Computed values

- Pt2GeSi, film with its surfaces parallel to the (010) planes, ~12 Å thick, indexed on the ordered crystal's axes: PBEsol DOS within ~0.2 eV of E_F 0.442 states/eV per atom
- Sn2AsBr (Pmn21), sheet, 2 layers: rev-vdW-DF2 energy of cleavage 0.30 J m-2
- GeSiO4(001) surface (P-421m, #113), 5.6 Å thin film: HSE06 CBM depth below vacuum 4.66 eV
- Ti5Al2C3 (R-3m, #166), neutral vacant Ti site (VTi) (site 1 of 3), supercell of 40 atoms: r²SCAN DOS within ~0.4 eV of E_F 0.360 states/eV per atom
- SnGe2 (C2/m, #12): r²SCAN formation energy 0.04 eV atom⁻¹
- TiAsCl (P3m1, #156), 2D form, thickness of 2 layers: HSEsol (remark: doubtful) ionization potential 4.99 eV
- Ta2NbN3(10-10) surface (P-62m, #189), 18.0 Å thin film: PBEsol work function 4.70 eV
- cadmium telluride: RPBE+D3 conduction-band effective mass 0.07 m₀ [measured: electron mass = 0.1 m_e (298 K)]